First-principles data

r2SCAN+rVV10 gives a neutral Br interstitial in CrBr3 (R-3) (32-atom cell) a largest shift of a host atom of 1.576 Å. PET-MAD-S 1.6 (machine-learned potential) predicts that the (010) surface of α-V2O5 (Pmmn) (17.5 Å film) has a surface energy of 0.7 J/m². DFT (PBE) gives β-PtI2 (P21/c) (remark: doubtful: it includes the strain energy of another functional's geometry) a formation energy of -0.2 eV per atom. In experiments on PtI2 (phase not stated), the formation enthalpy is -16.7 kJ/mol, or -0.0577 eV/atom (298 K). PBE+D3 gives the point defect I(Se) (next to 1 Cu and 3 In) in copper indium diselenide (CuInSe2) (R3m) (25% I) (remark: doubtful) a density of states within about 0.4 eV of the Fermi level of 0.427 states/eV per atom. revPBE predicts that a (010)-oriented ordered PbSe0.4Te0.6 surface (C2/m) (6.3 Å film) has an electron affinity of 3.1 eV. DFT (PBE) predicts that the neutral point defect v(Ta) in ordered Ta0.5Nb0.5N (P-6m2) (32-atom cell) has a density of states within about 0.4 eV of the Fermi level of 0.248 states/eV per atom. DFT-LDA predicts that the point defect N(O) in cesium aluminate (CsAlO2) (Fd-3m) (1 in 16) has a net spin moment of the cell of 1 μB. DFT-LDA gives aluminum antimonide (AlSb) (remark: doubtful: it includes the strain energy of another functional's geometry) a formation energy of -0.1 eV per atom. In experiments on it, the formation enthalpy is -50.2 kJ/mol (zincblende, 300 K). DFT-LDA predicts that the (001) surface of bismuth disulfide (BiS2) (C2/m) (22.0 Å film) has an ionization potential of 5.0 eV. PBE+D3(BJ) predicts that the (100) surface of CuBiOTe (P4/nmm) (8.0 Å film) (remark: doubtful: it includes the strain energy of another functional's geometry) has a surface energy of 0.7 J/m². DFT (PBE) gives the point defect In(Au) in FeSi-type BeAu (25% In) a density of states within about 0.4 eV of the Fermi level of 0.231 states/eV per atom. r2SCAN+SOC predicts that TiS (P63/mmc) has a density of states within about 0.4 eV of the Fermi level of 0.611 states/eV per atom. MACE-MPA-0 (machine-learned potential) gives BaFeO3 (Pm-3m) a longitudinal speed of sound in a polycrystal of 5.992 km/s, a transverse speed of sound in a polycrystal of 3.289 km/s and an elastic Debye temperature of 463.4 K. DFT-LDA predicts that a 2D sheet of β-hafnium nitride iodide (1 layer) has an electron affinity of 4.3 eV. DFT (PBEsol) predicts that a neutral As-on-Sb antisite (site 3 of 3) in Al2AsSb (P3m1) (48-atom cell, from the pure elements) has a formation energy of -0.7 eV. PET-OMat-S+D3(BJ) (machine-learned potential) predicts that zinc germanium nitride (ZnGeN2) (R3m) has a lowest optical phonon at the zone centre (negative if imaginary) of 120.7 cm⁻¹.